Gd2SbO2 in I4/mmm, no. 139; MACE-MPA-0 (machine-learned potential); average volume per atom: 20.4 Å³ per atom
NbVFe6 in P-6m2, no. 187; r2SCAN (remark: doubtful: it relaxed to a cell whose proportions differ from the given one's by over 8%); E_f: 0.14 eV atom⁻¹